Computed values

Calculations on Ru₂ThSiC (Cmcm) with r2SCAN yield a 400–700 nm absorption cross section per volume of a sphere in water in the small-particle limit of 12 μm²/μm³ and a 700–1350 nm absorption cross section per volume of a sphere in water in the small-particle limit of 5.3 μm²/μm³. With r2SCAN, we obtain for Ga₂MgCa₄ (R3̄m) a 400–700 nm absorption cross section per volume of a sphere in water in the small-particle limit of 20 μm²/μm³ and a 700–1350 nm absorption cross section per volume of a sphere in water in the small-particle limit of 7.3 μm²/μm³. With r2SCAN, we obtain for CoB (Pnma) a 400–700 nm absorption cross section per volume of a sphere in water in the small-particle limit of 16 μm²/μm³ and a 700–1350 nm absorption cross section per volume of a sphere in water in the small-particle limit of 2.9 μm²/μm³. Calculations on ReMgSr₂O₆ (C2/m) with r2SCAN yield a 400–700 nm absorption cross section per volume of a sphere in water in the small-particle limit of 0.39 μm²/μm³ and a 700–1350 nm absorption cross section per volume of a sphere in water in the small-particle limit of 1.1 μm²/μm³.